- first intermediate in the aqueous cleavage of the Si-Ge bond of Si(OH)-Ge at a corner of a ten-atom cage cut from silicon and capped with H, as on a (111) face, with Si elsewhere (a cluster model of SiGe) by F⁻, 3 further explicit waters, etchant at 1 mol/L, associative path; at this point: adduct: ωB97M-V/SMD//B3LYP-D4 Si–Ge(leaving group) Wiberg bond index 0.34, IAO net charge q(Si) of the central atom 1.02 e, IAO-derived partial atomic charge on the Ge being displaced -0.31 e, WBI of the newly formed Si–F bond 0.49
- zinc blende Si0.5Ge0.5 (F-43m, no. 216), point defect Ir_Si, an ordered alloy, charge 0, spin 1/2, about C3v symmetry, nucleus: Si with 4 Ge at 2.40 Å, 6.9 Å from the atom with the most spin, mean of 3 alike: PBEsol on HSE06 geometries spin-up minus spin-down electron count in the atom's Voronoi cell 0.003 electrons
- clean TiN(100), C atom (in C2H6Ga; bonded to 3 H and Ga; one of 2 alike) of the adsorbed product of the step GaMe3 → GaMe2* + Me*, adsorption density 0.86 nm⁻²: r2SCAN ΔSCF on r2SCAN+rVV10 geometries (remark: not checked against measurements; the program warned about the relaxation's electronic state; the product may have lower forms) work-function-corrected C 1s BE shift (adsorbate-free surface Φ added) relative to C coordinated to 3 H and one Ga in trimethylgallium (TMG) vapor -2.79 eV, initial-state part of the C 1s shift (relative to C bonded to 3 H and Ga in gaseous GaMe3, after adding the adsorbate-free surface's work function) -0.43 eV, final-state (screening) part of the C 1s shift (relative to C bonded to 3 H and Ga in gaseous GaMe3, after adding the adsorbate-free surface's work function) -2.36 eV
- θ-Al2O3 (C2/m, no. 12), V_Al-Hf_Al associate, charge 0, spin 1, on the Al site with 4 O at a mean 1.77 Å and the Al site with 4 O at a mean 1.77 Å, about Cs symmetry, nucleus: Al with 4 O at 1.75 to 1.79 Å, 3.19 Å from the atom with the most spin, mean of 2 alike: HSE06 (remark: the ground state is unsure) aluminum-27 nuclear quadrupole coupling eQV_zz/h 5.55 MHz, asymmetry of the EFG tensor 0.79, spin-up minus spin-down electron count in the atom's Voronoi cell -0.001 electrons, spin-up minus spin-down p occupation in the atom's PAW sphere -0.001 electrons
- amorphous Ga-Zn mixed oxide with a molar Ga-to-Zn ratio of 2:1, Ga atom (bonded to 4 O at 1.85 to 1.91 Å), melt-quench model no. 6, without defects: HSE06 on r2SCAN geometries (remark: such values missed their lab check; a learned potential made the glass) ⁷¹Ga quadrupole coupling constant (C_Q) 21.6 MHz
- periclase (MgO), Na_Mg-N_O associate, charge +3, spin 1/2, about C1 symmetry, nucleus: N with 2 O at 1.36 to 1.37 Å, 3 Mg at 1.96 to 2.35 Å and 1 Na at 2.31 Å, part of the defect and with the most spin: DD-PBE0 on HSE06 geometries ¹⁴N Fermi contact hyperfine constant 42.6 MHz, axial part b of the ¹⁴N hyperfine interaction (A∥ = a_iso + 2b) 37.6 MHz, ¹⁴N nuclear quadrupole coupling constant 5.02 MHz, spin-up minus spin-down electron count in the atom's Voronoi cell 0.576 electrons
- monoclinic HfO2 (P2_1/c, no. 14), point defect Ag_i, charge 0, spin 1/2, about C1 symmetry, nucleus: Hf with 7 O at 2.03 to 2.30 Å, 4.36 Å from the atom with the most spin: PBEsol on HSE06 geometries (remark: this charge is never the stable one) spin-up minus spin-down electron count in the atom's Voronoi cell 0.020 electrons
- 2H-MoS2, H_i-Ta_Mo associate, 2H polytype, at the measured lattice, charge 0, C2v symmetry, local vibrational mode: the 3rd highest of 4: GGA-PBEsol harmonic frequency ω 611 cm-1
- amorphous In-Ga-Zn oxide (In:Ga:Zn = 5:1:6), O atom (bonded to 3 In and 1 Zn; 3.43 Å from the defect) at an O vacancy (charge 0; the missing O was bonded to 2 In and 2 Zn; nearest metals In at 1.6 Å, In at 1.9 Å, Zn at 2.3 Å, Zn at 2.7 Å and Zn at 2.9 Å): HSE06 on r2SCAN geometries (remark: such values missed their lab check; a learned potential made the glass; the sign means little, as η is near 1) C_Q (e²qQ/h) of ¹⁷O -1.87 MHz
- reaction Rh(CH2CHCH2)* + O* → Rh* + CH2CH(CH2)O* on Rh(100): harmonic transition-state theory on optB88-vdW//rev-vdW-DF2 (remark: the same calculation in rev-vdW-DF2 missed its lab check on barriers; the saddle is only one stage's, and another may be higher; DFT didn't follow the whole path) log₁₀(k1/s⁻¹), forward step, per site with θ = 1 for each adsorbed reactant, T = 200 °C -6.1, log₁₀(k1/s⁻¹), forward step, per site with θ = 1 for each adsorbed reactant, T = 300 °C -3.1, log₁₀(k1/s⁻¹), forward step, per site with θ = 1 for each adsorbed reactant, T = 400 °C -1.1, log10 of the reverse rate constant in s⁻¹ at 300 °C, per site at unit coverages 3.3
- non-crystalline In–Ga–Zn oxide with [In]:[Ga]:[Zn] = 2:3:1, O atom (bonded to 2 In and 1 Ga; 3.77 Å from the defect) at an O vacancy holding two H (charge +2; as one H on metal and a hydroxyl; the missing O was bonded to 2 In and 2 Ga; nearest metals Ga at 1.9 Å, Ga at 2.4 Å, In at 2.5 Å, In at 3.0 Å and In at 3.4 Å): LAK on r2SCAN geometries (remark: such values missed their lab check; a learned potential made the glass) C_Q (e²qQ/h) of ¹⁷O 5.75 MHz
- Si–H bond cleavage in SiH(OH)2-H by OH⁻ in aqueous solution, 3 additional explicit water molecules, 1 M etchant, associative mechanism: ωB97M-V/SMD//B3LYP-D4 (remark: this method missed its lab check; the change with temperature is unreliable) free energy of activation ΔG_act (80 °C, max. rise from reactants or any prior minimum) 50.2 kJ mol⁻¹, lg(k/s⁻¹) per bond from Eyring theory at 80 °C and c(etchant) = 1 mol/L 5.4
- low-density a-InGaZnO4 model with ρ = 5.24 g·cm⁻³, O atom (bonded to 3 Zn; 3.00 Å from the defect) at an O vacancy with one H 3.7 Å away (charge -1; as H on metal; the missing O was bonded to 1 In and 2 Zn; the metals nearest to the vacant site are In at 1.7 Å, Zn at 1.8 Å, Zn at 1.9 Å, Zn at 2.5 Å and Zn at 3.2 Å): HSE06 on r2SCAN geometries (remark: such values missed their lab check; a learned potential made the glass; metals trap two of the electrons, and in HSE06 such forms are almost never as stable as charge +1) C_Q (e²qQ/h) of ¹⁷O 4.04 MHz
- Ni on Si's site near the interface of pseudomorphic Si0.75Ge0.25 on Si(001), site with 4 bonded Si neighbours, 1.9 Å into Si from interface 1: HSE06 (remark: one site in one model; this method missed its lab check) 61Ni isotropic hyperfine interaction at the main spin-bearing atom, charge state -2 21.2 MHz
- ordered Hf0.5Zr0.5O2 (Pc, no. 7), V_O-Ga_Hf associate, at an O site coordinated by 2 Hf and 1 Zr (mean distance 2.11 Å), magnetic moment 1 μB in charge state +2 and 0 μB in charge state +1: r²SCAN (remark: one charge would lose its carrier to a band; such energies were too low in their lab check) vertical emission energy for radiative electron capture at charge state +2 3.45 eV
- cubic In2O3, V_In-Mo_In associate, charge +1, spin 1/2, on the In site with 6 O at a mean 2.18 Å and the In site with 6 O at a mean 2.19 Å, about C1 symmetry, nucleus: In with 6 O at 2.11 to 2.27 Å, 2.22 Å from the atom with the most spin: DD-PBE0 on HSE06 geometries (remark: this charge is never the stable one; the sign means little, as η is near 1) quadrupolar coupling constant CQ of ¹¹⁵In 186 MHz
- hydroxylated bixbyite Y2O3(111), with 3.1 bridging OH per nm², reaction O-H* + SiH3(NiPr2) → O-SiH3* + HNiPr2 (first ligand exchange), 1.94 nm² cell: r2SCAN+rVV10 (remark: this method missed its lab check on barriers; a higher saddle may lie on the way) activation energy from the adsorbed state 0.93 eV, saddle-point energy relative to the separated reactants -0.42 eV, reverse activation energy from the adsorbed products 0.57 eV
- a shorted capacitor of wurtzite Al0.75Y0.25N (0001) between B-ended ZrB2(0001) electrodes, 8 cation planes thick, ordered alloy with zigzag chains of the rarer cation, AlB2-type ZrB2 strained to fit the film, abrupt single-domain model: PBEsol with a finer k-mesh on r2SCAN+rVV10 geometries (remark: the same calculation in r2SCAN+rVV10 missed its lab check; the electrode is strained by up to 5.6%; includes any change in the interface's bonding) ferroelectric modulation of the electron barrier height (polarisation away from minus towards the electrode) -0.96 eV
- reaction Ti(N(CH3)2)3(Cp)* → Ti(CH3NCH2)(N(CH3)2)2(Cp)* + H* on Si-terminated C54-TiSi2(111) precovered with 8.8 Cl per nm², supercell area of 1.82 nm²: r2SCAN+rVV10//rev-vdW-DF2 (remark: the same calculation in rev-vdW-DF2 missed its lab check on clean surfaces' barriers; the surface itself rearranges; counts from the reactant's rearranged layer; may include a further rebuilding of the surface; any barrier to entering the layer is left out; only an estimate, as no saddle converged) saddle-point energy with respect to the gaseous reactant -0.52 eV
- V_O + S near the interface of a-HfO2 on a-InGaZn4O7, a-HfO2 side of interface 1, d = 0.2 Å: r²SCAN (remark: one site in one model; shallow levels aren't counted; the passivant doesn't stay bonded at the defect; the defect moves or rebonds away from this site; includes a wider rearrangement of the stack; a more oxidized form may be more stable; its depth differs with its charge) equilibrium charge state for EF = E_VBM of a-InGaZn4O7 6 e, stable defect charge for the Fermi level at the bottom of the conduction band of amorphous InGaZn4O7 4 e
- Si diffusion along the Σ3(111)[1-10] symmetric tilt GB in fcc Ir: RPBE (remark: the same calculation in r2SCAN missed its lab check) segregation energy relative to the most stable site in bulk Ir (negative = favourable) -0.12 eV
- [V(NO3)(H2O)5]2+ (solvent: water), capped trigonal prismatic, triplet, ligand bound by 2 O; ligand, in any protonation state: nitrate: B3LYP-D4/C-PCM with no outer waters bond length between V and the ligand O atom 2.130 Å, shortest vanadium–water bond length 2.054 Å, V–H2O bond length (max) 2.092 Å
- bare β-Si3N4(0001), C atom (bonded to 3 H and Si; C-Si 1.85 Å; one of 5 alike) of intact adsorbed SiMe3(NHSiMe3), coverage 0.67 per nm²: r2SCAN on r2SCAN+rVV10 geometries (remark: the surface is metastable, as it has a lower form; at best metastable, as a reacted form is lower) atoms-in-molecules (AIM) charge on C in the ground state -0.70 e, final-state partial charge on C from Bader analysis, including the charge of the core hole -1.41 e, adsorbate's uptake of Bader electrons in response to core ionisation (overstates the charge transfer) 0.12, initial-state C 1s CLS range over like atoms (max − min) 0.63 eV
- TaOClBr monolayer adopting the NbOI2 structure, bridging Cl and Br alternating, metals dimerized across Cl, relaxed from a polar initial structure: LDA (remark: not checked against measurements; it has no polar well) lattice constant along the metal-oxygen chain axis 3.821 Å, periodicity along the halogen-bridged axis 6.733 Å, thickness d (outermost atomic plane to outermost atomic plane) 3.87 Å, metal dimerization, long minus short metal-metal distance across the halogen bridges 0.966 Å
- amorphous In-Ga oxide (In:Ga = 3:1), In atom (bonded to 5 O and 1 H; to 7 O without the defect; 2.28 Å from the defect) at an O vacancy holding one H (charge +1; as H on metal; the missing O was bonded to 4 In; nearest metals In at 1.9 Å, In at 2.3 Å, In at 2.6 Å, In at 2.8 Å and In at 3.3 Å): HSE06 on r2SCAN geometries (remark: such values missed their lab check, which had only other elements; a learned potential made the glass) nuclear quadrupole interaction constant C_Q(¹¹⁵In) -134 MHz
- SiGe model cluster Si(GeH3)(OH)2-GeH3 at the first transition state of its silicon–germanium bond cleavage by HF in aqueous medium, 2 further explicit waters, etchant at 1 mol/L, associative path; at this point: Si-F forms and 2 H transfers: B3LYP-D4/C-PCM Si–Ge(leaving group) distance 2.398 Å, imaginary frequency magnitude 463 cm-1, length of the forming Si–F bond 1.890 Å, attack angle relative to the bond to the leaving group 84 degrees
- α-cristobalite SiO2(101) with 4.9 single Si-OH groups per nm², reaction O-Cu(dmap)* + H2O → O-Cu(OH)* + Hdmap (co-reactant's ligand exchange; following O-H* + Cu(dmap)2 → O-Cu(dmap)* + Hdmap; the grafted Cu is bonded to one O and one OH of the surface; dmap = 1-dimethylamino-2-propoxo), 1.63 nm² supercell: transition-state theory on HSE06-D3(BJ)//r2SCAN+rVV10 with a CCSD(T) cluster correction (remark: r2SCAN+rVV10 missed its lab check on barriers; the products lie above the transition state; the reference surface relaxed to a lower form) log10 of the rate constant in s⁻¹ from the adsorbed state at 300 °C 4.4, log10 of the rate constant in s⁻¹ from the adsorbed state at 400 °C 5.7
- Si dangling bond (backed by two C and one N) with an added F near the nitrided SiO2/4H-SiC(11-20) interface, 0.7 Å into the 4H-SiC from interface 1: HSE06 (remark: one site in one model; the site was built around H, so may be tight; a lower structure may be missing; not checked against measurements) passivation reaction energy Er w.r.t. F2 molecules, with the Fermi energy at the centre of the 4H-SiC band gap (negative values exothermic) -5.80 eV, defect passivation reaction energy from HF evolving 1/2 H2, exothermic negative, EF at midgap of 4H-SiC -2.89 eV
- 3C-SiC, point defect Mo_Si, 3C polytype, charge 0, spin 1, about Td symmetry, nucleus: Mo with 4 C at 2.03 Å, part of the defect and with the most spin: DD-PBE0 on HSE06 geometries (remark: transition-metal guests' couplings missed their lab check; the orbital term is left out, and may be large) a_iso for molybdenum-95 52.5 MHz, anisotropic ⁹⁵Mo hyperfine constant b (A∥ = a + 2b) 0.00 MHz
- zinc blende ZnS, point defect Ta_Zn: r2SCAN with HSE06 band edges (remark: spin-orbit coupling matters here, and is left out; less sure for a partly filled d or f shell; an unsure finite-size correction; the host's gap may be too narrow) E(+3/+2) - E_VBM 0.74 eV, E_CBM - E(+3/+2) 2.64 eV
- SiO2 on the (001) surface of Si0.75Ge0.25 constrained in plane to the silicon lattice, O atom (bonded to 2 Si at 1.62 to 1.65 Å with an angle of 135°; 3.3 Å from the defect's centre; 1.1 Å into the amorphous SiO2 from the interface) at a Si vacancy (charge 0; 2.0 Å into the Si0.75Ge0.25 from the interface) in a stack: HSE06 (remark: one small model of the interface; the alloy is an ordered stand-in; atoms move off their sites) IAO atomic charge of oxygen in the electronic ground state -0.92 e
- H interstitial near where pseudomorphic In0.5Ga0.5As meets the (001) face of InP, 3.1 Å deep on the In0.5Ga0.5As side of interface 1, q = +1 bonds to 1 As, q = -1 bonds to 1 Ga: HSE06 (remark: one site in one model; one charge is only metastable; this method missed its lab check; includes rebonding) vertical trap level above EV of In0.5Ga0.5As, charge state 0 → +1 0.73 eV, reorganisation energy released in charge state +1 after vertical charge transition from 0 0.38 eV, mass-weighted displacement ΔQ between charge states +1 and 0 3.3 amu^½ Å